DFT results

PBEsol at r2SCAN's lattice run on HZO (No. 7), N–Sc complex (NO–ScHf), orthorhombic (polar), (001) planes occupied alternately by Hf and Zr, defect charge +3, O site with CN = 3, C1 local symmetry finished: ⟨d(N–O)⟩ over 2 O neighbors of the defect N = 1.358 Å